Simulation summary

Crystal; Space group; System; Method; Result
Fe2CoPd; P4/mmm; +3% shear strain between [100] and [001]; PBEsol; "average nearest-neighbor distance 2.523 Å; shortest bond length from Pd to its first coordination sphere 2.523 Å; maximum first-shell bond length around palladium 2.602 Å"
Sn2SSe; P4/mmm; on the lattice of Pb2SSe; LDA; "average nearest-neighbor distance 2.976 Å; mean bond length between the Sn site and its 6 nearest neighbours 2.977 Å"